| compound | symmetry | case | method | result |
|---|---|---|---|---|
| wurtzite InN | - | -1.6% uniaxial deformation along [11-20] | r²SCAN | mean lateral strain ε_lat 0.507 % |
| Sb2OS2 | Cmc21 | - | rVV10 | maximum zone-centre phonon frequency ω_max of the modelled cell 466.8 cm^-1 |